Computed values

reaction Ru(cyclo[C(CHCH3)CHCHCHCH])* → Ru* + cyclo[C(CHCH3)CHCHCHCH]* on Al-terminated RuAl(100) precovered with 7.4 Al per nm², surface cell area 1.07 nm² | harmonic transition-state theory on optB88-vdW//rev-vdW-DF2 (remark: the same calculation in rev-vdW-DF2 missed its lab check on clean surfaces' barriers; a lower path, on which other bonds change too, may exist; only an estimate, as no saddle converged) | log₁₀ of the forward rate constant kf (s⁻¹) at 200 °C -6.7 | log₁₀ of the forward rate constant kf (s⁻¹) at 300 °C -3.2 | log₁₀ of the forward rate constant kf (s⁻¹) at 400 °C -0.8
reaction Rh(C2H4)2(Cp)* → Rh(cyclo[CCHCHCHCH])(C2H4)2* + H* on Rh(211) precovered with 15.7 H per nm², surface cell area 1.78 nm² | harmonic transition-state theory on rev-vdW-DF2 (remark: this method missed its lab check on clean surfaces' barriers; may be too fast, as any rise to the separated fragments isn't counted) | log₁₀ of the forward rate constant kf (s⁻¹) at 200 °C 9.7 | log₁₀ of the forward rate constant kf (s⁻¹) at 300 °C 10.3 | log₁₀ of the forward rate constant kf (s⁻¹) at 400 °C 10.7
SiClN(C(CH3)(NCH3))(CH3)* → Me-amd* + SiCl* on the Ni/Si-terminated NiSi(111) surface, Me-amd: N,N'-dimethylacetamidinate | harmonic transition-state theory on RPBE//rev-vdW-DF2 (remark: no saddle, as the path falls straight to the products) | log₁₀ of the forward rate constant kf (s⁻¹) at 200 °C 13.0 | log₁₀ of the forward rate constant kf (s⁻¹) at 300 °C 13.1 | log₁₀ of the forward rate constant kf (s⁻¹) at 400 °C 13.1 | log₁₀(k_−1/s⁻¹), reverse step, per site with θ = 1 for each reacting adsorbate, T = 300 °C 2.1
CH2CC(ads) → CHCC(ads) + H(ads) on the Mo(110) surface | harmonic transition-state theory on rev-vdW-DF2 (remark: this method missed its lab check on barriers) | log₁₀ of the forward rate constant kf (s⁻¹) at 200 °C 8.1 | log₁₀ of the forward rate constant kf (s⁻¹) at 300 °C 8.9 | log₁₀ of the forward rate constant kf (s⁻¹) at 400 °C 9.5 | log₁₀(k_−1/s⁻¹), reverse step, per site with θ = 1 for each reacting adsorbate, T = 300 °C 4.6
reaction TiCpN* → TiN* + (Cp)* on N/Ti-terminated TiN(100) | harmonic transition-state theory on RPBE//rev-vdW-DF2 | log₁₀ of the forward rate constant kf (s⁻¹) at 200 °C -7.8 | log₁₀ of the forward rate constant kf (s⁻¹) at 300 °C -4.2 | log₁₀ of the forward rate constant kf (s⁻¹) at 400 °C -1.6 | log₁₀(k_−1/s⁻¹), reverse step, per site with θ = 1 for each reacting adsorbate, T = 300 °C 11.1
the reaction RuO(C6H6)* → RuO* + C6H6* on Ru(10-15) | harmonic transition-state theory on RPBE//rev-vdW-DF2 (remark: a bond is so stretched that an adsorbate may be little more than its pieces) | log₁₀ of the forward rate constant kf (s⁻¹) at 200 °C 9.5 | log₁₀ of the forward rate constant kf (s⁻¹) at 300 °C 10.1 | log₁₀ of the forward rate constant kf (s⁻¹) at 400 °C 10.6
SiI2OH* dissociation to SiI2* + OH* on Si-terminated WSi2(112) (tetragonal phase) | harmonic transition-state theory on RPBE//rev-vdW-DF2 (remark: no saddle, as the path falls straight to the products) | log₁₀ of the forward rate constant kf (s⁻¹) at 200 °C 11.5 | log₁₀ of the forward rate constant kf (s⁻¹) at 300 °C 11.6 | log₁₀ of the forward rate constant kf (s⁻¹) at 400 °C 11.7
N(CH3)3 loss from AlH(N(CH3)3)* to give AlH* + N(CH3)3* on nickel (111) | harmonic transition-state theory on RPBE//rev-vdW-DF2 (remark: only an estimate, as no saddle converged; further bonds break past the saddle) | log₁₀ of the forward rate constant kf (s⁻¹) at 200 °C 0.0 | log₁₀ of the forward rate constant kf (s⁻¹) at 300 °C 2.5 | log₁₀ of the forward rate constant kf (s⁻¹) at 400 °C 4.2 | log₁₀(k_−1/s⁻¹), reverse step, per site with θ = 1 for each reacting adsorbate, T = 300 °C 6.5